Computed values

triclinic Ca3PbGa4O10 (P1) by WC (remark: doubtful: it includes the strain energy of another functional's geometry) -> mixing energy relative to Ca2Ga2O5 and Pb2Ga2O5 in the Ima2 structure 3.432 meV/atom